Computed values

Task: estimate the PBEsol result for Al4Cu2Ir (Cmmm).
Answer: Debye temperature (elastic) 479.7 K